{"compound": "rutile SnO2", "space_group": "P42/mnm", "system": "Sb on Sn's site next to a vacancy of Sn, charge -2, spin 1/2, about C1 symmetry, nucleus: Sn with 6 O at 1.94 to 2.10 Å, 4.73 Å from the atom with the most spin", "method": "PBEsol on HSE06 geometries", "remark": "not fully relaxed; the isotropic part lacks core polarization", "Fermi contact term of the ¹¹⁹Sn hyperfine interaction [MHz]": 36.0, "A_dip(¹¹⁹Sn) (A∥ = A_iso + 2A_dip) [MHz]": -3.03}